{"compound": "bare TiN(100)", "system": "reaction [C4H9S]* + SiH3(NSi2H6) → NSi2H6* + [C4H9S]SiH3 at a full inhibitor layer of butanethiol (bound by BuSH → C4H9S* + ½ H2; 5.6 per nm²), less one molecule per cell,, 1.78 nm² cell", "method": "rev-vdW-DF2//r2SCAN+rVV10", "remark": "not checked against measurements; a higher saddle may lie on the way; an unconfirmed saddle; its electronic state is in doubt; other bonds change too; the reference layer relaxed to a lower form", "activation barrier (from the adsorbed state) [eV]": 2.01}